First-principles data

Crystal	Case	Theory	Remark	Result
m-HfO2(-111) bearing 2.3 nm⁻² terminal and 2.3 nm⁻² bridging OH, then with F substituted for OH at 3.1 nm⁻²	recoil ejection of HfF from the surface, kick along the outward normal to the group HfF as a whole with ligands that it shared with its neighbours, which has 6 Hf-O and 1 F-Hf bonds to the surface and whose Hf lies 2.66 Å below the highest atom, 1.31 nm² cell at 0 K, one trajectory after a recoil of 22.49 eV, the departing fragment being the kicked atoms with any ligands that hung on them, less any that have broken away	r2SCAN molecular dynamics	may be off, as the trajectory didn't conserve energy well	normal kinetic energy of the departing fragment at 11.8 fs 20.35 eV; normal kinetic energy of the departing fragment at 23.8 fs 17.10 eV; normal kinetic energy of the departing fragment at 35.8 fs 14.31 eV; normal kinetic energy of the departing fragment at 49.3 fs 11.83 eV; normal kinetic energy of the departing fragment at 65.8 fs 9.95 eV; normal kinetic energy of the departing fragment at 82.3 fs 8.56 eV
siloxane-reconstructed bare α-quartz SiO2(0001) after addition of HF at 4.9 nm⁻²	recoil ejection of Si(OH)2 from the surface, kick along the outward normal to the group Si(OH)2 as a whole, which has 2 Si-O bonds to the surface and whose Si lies 1.32 Å below the highest atom, 1.44 nm² cell at 0 K, one trajectory after a recoil of 19.47 eV, the departing fragment being the kicked atoms with any ligands that hung on them, less any that have broken away	r2SCAN molecular dynamics	-	normal kinetic energy of the departing fragment at 6.94 fs 16.79 eV; normal kinetic energy of the departing fragment at 14.11 fs 12.58 eV; normal kinetic energy of the departing fragment at 23.1 fs 8.20 eV; normal kinetic energy of the departing fragment at 34.56 fs 4.25 eV; normal kinetic energy of the departing fragment at 54.28 fs 0.80 eV; normal kinetic energy of the departing fragment at 81.61 fs 0.60 eV